Formula  System  Method  Remark  Reaction energy of the ligand's uptake [eV]
glassy HfOF2  reaction Hf(HCOO)3* + F* + HCOOH(g) → Hf(HCOO)4* + HF(g) at a top Hf atom (originally bonded to 6 F), A = 1.39 nm² per surface cell  r2SCAN+rVV10  not checked against measurements; one site of one small amorphous model  -0.02
fivefold-coordinated site on the α-AlF3 (01-12) surface  reaction Al(CH3COO)* + F* + CH3COOH(g) → Al(CH3COO)2* + HF(g) at a top Al atom (originally bonded to 5 F), A = 1.92 nm² per surface cell  RPBE//r2SCAN+rVV10  not checked against measurements; a state may be metastable  1.07
bare monoclinic ZrO2(-111)  reaction Zr(OiPr)2* + iPrOH(g) → Zr(OiPr)3* + H* (on O) at a top Zr atom (originally bonded to 6 O), 1.33 nm² cell  RPBE//r2SCAN+rVV10  not checked against measurements; a state may be metastable; crowded by its periodic images  0.53
GaF3(01-12) surface at its five-coordinated site  reaction Ga* + F* + Hacnac(g) → Ga(acnac)* + HF(g) (acnac = 4-iminopent-2-en-2-olate) at a top Ga atom (originally bonded to 5 F), A = 2.01 nm² per surface cell  ωB97M-V//r2SCAN+rVV10  not checked against measurements  -1.39
chlorinated monoclinic HfO2(-111) surface at a Cl coverage of 9.2 nm⁻²  reaction Hf* + Cl* + CH3COOH(g) → Hf(CH3COO)* + HCl(g) at a top Hf atom (originally bonded to 4 O and 3 Cl), A = 1.31 nm² per surface cell  HSE06-D3(BJ)//r2SCAN+rVV10  not checked against measurements; includes the strain of a crowded layer; may include a rearrangement of the surface  -0.73